compound & symmetry & case & functional & remark & result & experiment \\
\hline
Hf$_{2}$SnN MAX phase & No. 194 & - & DFT-PBE & - & average volume per atom 16.9 A^3/atom & - \\
Sr$_{3}$Tl$_{2}$I$_{2}$ & No. 139 & - & r2SCAN+rVV10 & - & magnetic moment 0.00 μ_B/atom & - \\
germanium(IV) oxide (GeO$_{2}$) & No. 162 & - & DFT-r2SCAN & - & volumetric mass density 6.34 g/cm3; energy above the convex hull of competing phases 125 meV atom⁻¹; cohesive energy 4.88 eV per atom & GeO2 (phase not stated): cohesive energy = 340.9 kcal/mol, or 4.928 eV per atom (atomization energy per formula unit); GeO2 (rutile structure, P42/mnm): density = 6.279 g/cm³ (298 K) \\
K$_{7}$Na$_{3}$Cl$_{10}$ & No. 65 & - & DFT-PBEsol & - & computed lowest direct bandgap 4.80 eV & - \\
KZnSb & No. 129 & - & HSE06+D3 & - & volumetric mass density 4.68 g/cm3 & - \\
CsPb$_{3}$ & No. 194 & - & DFT-PBEsol & - & volumetric mass density 7.99 g/cm3; N(E$_{F}$) 0.37 per eV per atom & - \\
Pa$_{2}$Zn & No. 140 & - & DFT-PBE & - & magnetic moment 0.00 μ_B/atom & - \\
Si$_{2}$IBr & No. 156 & - & r2SCAN+D4 & - & m$_{e}$* 0.32 m0 & - \\
LiLuTe$_{2}$ & No. 164 & - & r2SCAN+rVV10 & - & magnetic moment 0.00 μ_B/atom & - \\
thallic chloride (TlCl$_{3}$) & No. 139 & - & G0W0 from r2SCAN (with r2SCAN's spin-orbit coupling added) & - & computed G0W0+SOC direct band gap 4.35 eV; smallest vertical gap minus band gap by single-shot GW including spin-orbit effects 0.07 eV & - \\
CuHgAlS$_{3}$ & No. 25 & - & DFT-HSE06 & - & computed lowest direct bandgap 0.93 eV; volumetric mass density 5.10 g/cm3; energy above the convex hull of competing phases 52 meV atom⁻¹ & - \\
ZrCuP & Pnma & wavelength: 633, thickness: 10 & PBEsol, for the best-conducting or the mean polarisation & above a zero of ε1 at 1.06 eV that is too damped to count & lowest plasmon energy ħω_p (highest-conductivity or averaged polarization) 18.87 eV & - \\
β-trimagnesium diarsenide & No. 164 & - & DFT-r2SCAN & - & max(⟨m$_{e}$*⟩, ⟨m$_{h}$*⟩) 0.33 m0 & - \\
La$_{4}$Si$_{3}$ & No. 220 & - & r2SCAN, quasi-harmonic to first order & - & r2SCAN-calculated average linear thermal expansivity at T = 300 K 9.3 10⁻⁶/K; r²SCAN mean coefficient of linear thermal expansion (CLTE) between 300 and 1000 K 9.3 10⁻⁶/K; mode-averaged Grüneisen parameter at 300 K calculated with the r²SCAN functional 1.05; thermal pressure coefficient αK_T at 300 K calculated with r²SCAN 1.42 MPa/K & - \\
Mg$_{4}$Pt$_{5}$ZnGe$_{5}$ & No. 82 & anion: Ge & DFT-r2SCAN & - & reaction energy for hydrolysis to GeH$_{4}$ -2.19 eV per H₂O & - \\
RhAsO & Pca21 & - & r2SCAN+rVV10 & - & heat of formation -0.98 eV per atom & - \\
Cs$_{2}$HfSe$_{2}$S & No. 63 & - & r2SCAN+rVV10 & - & average volume per atom 35.6 A^3/atom & - \\
uranyl dibromide (UO$_{2}$Br$_{2}$) & No. 65 & - & an independent-particle absorption spectrum (r2SCAN+D4, shifted to HSE06's gap) & by direct transitions alone, 0.25 eV above the indirect gap & E(α = 1 μm⁻¹) 3.30 eV & - \\
Fe4AlB4 & Immm & - & DFT-r2SCAN & - & bulk modulus B 232 GPa & - \\
MgTi$_{2}$Rh$_{2}$Sn$_{2}$ & No. 122 & - & an independent-particle absorption spectrum (r2SCAN, shifted to HSE06's gap) & by direct transitions alone, 0.28 eV above the indirect gap & E(α = 1 μm⁻¹) 1.42 eV & - \\
CaTbBiTe & No. 123 & temperature: 300, doping: 20 & scattering in proportion to the density of states in PBEsol with spin-orbit coupling & - & n-type Seebeck coefficient S (n = 10²⁰ cm⁻³, T = 300 K, scattering rate ∝ DOS) -24 μV/K; thermoelectric power for 10²⁰ holes/cm³ at 300 K in the DOS scattering model -25 μV/K & - \\
Cs$_{2}$SiTe$_{3}$ & No. 12 & - & r2SCAN+rVV10 & - & computed Kane energy at the minimum direct band gap 0.00 eV; computed energy of the absorption threshold above the fundamental gap 0.56 eV & - \\
Hf$_{3}$Nb$_{2}$SiSb$_{3}$ & No. 193 & - & a learned potential, which relaxed it where DFT didn't & - & MLIP equilibrium volume V$_{0}$ 19.25 A^3/atom; formation energy (MLIP relaxation, no DFT) -0.586 eV per atom; MLIP E$_{hull}$ (MLIP-relaxed structure) 115 meV atom⁻¹ & - \\
ZnGaSiAs$_{3}$ & No. 8 & - & r2SCAN+rVV10 & - & largest principal effective mass of holes 14.16 m0; splitting between the top two valence bands at the VBM 0.36 eV; smallest splitting between the lowest and next conduction bands near the conduction band minimum 0.90 eV; smallest separation ΔE$_{min}$ to the next band for near-edge hole states 0.29 eV; splitting between the spin-up and spin-down conduction band minima 0.00 eV; energy separation between the VBM and the opposite-spin valence band edge 0.00 eV & - \\
Ga2Se5 & P-1 & - & r2SCAN+D4 & - & heat of formation -0.47 eV per atom & - \\
KBe$_{2}$F$_{5}$ & No. 150 & - & DFT-r2SCAN & - & high-frequency dielectric constant 1.85 & - \\
Y$_{3}$Cl$_{7}$ & No. 156 & - & DFT-HSE06 & - & computed lowest direct bandgap 1.56 eV & - \\
LiTaS$_{3}$ & No. 12 & - & DFT-r2SCAN & - & magnetic moment 0.00 μ_B/atom & - \\
kyawthuite (bismuth antimonate) & - & - & vdW-DF-cx & - & volumetric mass density 8.40 g/cm3; energy above the convex hull of competing phases -65 meV atom⁻¹ & - \\
Cs$_{6}$HgC$_{48}$ & No. 191 & - & DFT-r2SCAN & - & lowest principal plasma energy 0.87 eV; planar-surface α$_{s}$ 53 %; plasmonic FOM (−Re ε/Im ε) at 633 nm 1.51; optical reflectivity at a wavelength of 633 nm 53 %; visible light transmittance of a film 10 nm thick 94 %; difference in %R between polarizations (λ = 633 nm) 74 points & - \\
pyrochlore yttrium digermanate & - & - & DD-r2SCANH with spin-orbit coupling & - & DD-r²SCANH direct–fundamental gap difference E$_{g}$,dir − E$_{g}$ 0.09 eV & - \\
TlAlSe$_{2}$ & No. 140 & - & a calculation of effective masses (r2SCAN on HSE06's structure, without spin-orbit coupling) & - & ⟨m$_{h}$*⟩ 0.64 m0; DOS effective mass of electrons m$_{de}$ 0.32 m0; electron effective mass in the lightest direction 0.17 m0; electron effective mass in the heaviest direction 0.46 m0; splitting between the lowest and next conduction bands at the conduction band minimum 3.06 eV; density of states effective mass of holes m$_{dh}$ 1.29 m0 & - \\